r2SCAN run on Cu substituting for Al at the coincidence interface of RuAl(110) with Ti-terminated TiN(111), substituting for Al 1.5 Å from the interface plane, one solute atom per 1.64 nm², matched at 13:21 surface cells, rotated by 11.3°, TiN strained by 1.7% and -1.2% (remark: not checked against measurements; an idealized interface, with no sites tried inside the TiN) finished: ΔE_seg from a substitutional site in bulk RuAl (negative = attractive) = -0.41 eV
r2SCAN run on Ru substituting for Al at the Σ5 (210)[001] symmetric tilt grain boundary in RuAl with the CsCl structure, substituting for Al 2.7 Å from the boundary plane, one antisite atom per 1.19 nm² (remark: not checked against measurements) finished: ΔE_seg from a substitutional site in bulk RuAl (negative = attractive) = 0.05 eV
r2SCAN run on Cl substituting for Ru at the metastable form of the coincidence interface of RuAl(110) with O-terminated α-quartz SiO2(0001), substituting for Ru 0.3 Å from the interface plane, towards the SiO2, one solute atom per 1.26 nm², matched at 10:6 surface cells, rotated by 0°, SiO2 strained by 1.1% and -1% (remark: not checked against measurements; an idealized interface, with no sites tried inside the SiO2; the partner has distorted; the clean interface may be only metastable; a lower, rearranged form isn't counted; the host has moments that may be an artifact; the interface was relaxed in a higher electronic state; the solute relaxes over 1 Å off that site) finished: ΔE_seg from a substitutional site in bulk RuAl (negative = attractive) = -3.89 eV
r2SCAN run on Ru in place of Al at the RuAl(110) / 3C-SiC(111) (Si-terminated) coincidence interface, substituting on the most compressed Al site, one antisite atom per 1.64 nm², matched at 13:20 surface cells, rotated by 16.1°, SiC strained by 0.8% and -1.3% (remark: not checked against measurements; an idealized interface, with no sites tried inside the SiC; the host has moments that may be an artifact) finished: ΔE_seg from a substitutional site in bulk RuAl (negative = attractive) = 0.15 eV
r2SCAN run on S-for-Ru substitution at the CSL interface of RuAl(110) and WC-type TaN(0001) (Ta-terminated), substituting on the most compressed Ru site, one solute atom per 1.51 nm², matched at 6:10 surface cells, rotated by 24.7°, TaN strained by 1.6% and -0.5% (remark: not checked against measurements; an idealized interface, with no sites tried inside the TaN) finished: ΔE_seg from a substitutional site in bulk RuAl (negative = attractive) = 0.11 eV